* K4Hf5O12 in P-3m1: HSE E_f -3.1 eV/atom
* Cs2PbBi2 in Ibam: r2SCAN+rVV10 magnetization M 0.0 μB/atom